A surface Zn atom (bonded to 4 O; 2.6 Å below the adsorbate-free surface's top heavy atom) beside the adsorbed product of the step O-H* + O-Mg(C5H5)* → (O)2Mg* + CpH (earlier: MgCp2 binds at O-H and loses Cp as CpH) on a-InGaZnO4 with OH coverage of 6.9 nm⁻² (adsorbed at an areal density of 0.86/nm²) was studied in PBEsol ΔSCF on r2SCAN+rVV10 geometries (remark: its lab check passed, but had no case like this; one small patch, and a learned potential made the glass; the surface is metastable, as it has a lower form; its calibration, in a metal, may not carry over; the product may have lower forms), where its core-level Zn 2p3/2 binding energy (from the vacuum level of the adsorbate-free surface, calibrated to one measured line) equals 1026.24 eV.